DFT results

Task: estimate the DFT-r2SCAN result for HgZn2O3 in No. 43 (temperature: 300 K).
Answer: frequency below which heat is carried in 100 nm grains (50%) 107 cm-1 and frequency below which heat is carried in 100 nm grains (90%) 181 cm-1

Q: What does DFT-r2SCAN give for BaLu2S4 in Pnma (at 300 K)?
A: The frequency below which heat is carried in 100 nm grains (50%) is 57 cm-1 and the frequency below which heat is carried in 100 nm grains (90%) is 111 cm-1.

Q: What does DFT-r2SCAN give for Y3O4Br in No. 63 (temperature: 600 K)?
A: The frequency below which heat is carried in 100 nm grains (50%) is 115 cm-1 and the frequency below which heat is carried in 100 nm grains (90%) is 360 cm-1.

Q: What does DFT-r2SCAN give for Mg2ZnN2 in No. 12 (temperature: 300 K)?
A: The frequency below which heat is carried in 100 nm grains (50%) is 93 cm-1 and the frequency below which heat is carried in 100 nm grains (90%) is 376 cm-1.

Task: estimate the r2SCAN+rVV10 result for Sr2ZnP2 in No. 72 (temperature: 600 K).
Answer: frequency below which heat is carried in 100 nm grains (50%) 52 cm-1 and frequency below which heat is carried in 100 nm grains (90%) 144 cm-1

Q: What does DFT-r2SCAN give for K2CdAu4S4 in No. 72 (temperature: 300 K)?
A: The frequency below which heat is carried in 100 nm grains (50%) is 21 cm-1 and the frequency below which heat is carried in 100 nm grains (90%) is 83 cm-1.

Q: What does DFT-r2SCAN give for AuP in Imma (at 300 K)?
A: The frequency below which heat is carried in 100 nm grains (50%) is 64 cm-1 and the frequency below which heat is carried in 100 nm grains (90%) is 223 cm-1.

Q: What does DFT-r2SCAN give for Ca4GeP4 in P42/nmc (at 600 K)?
A: The frequency below which heat is carried in 100 nm grains (50%) is 60 cm-1 and the frequency below which heat is carried in 100 nm grains (90%) is 167 cm-1.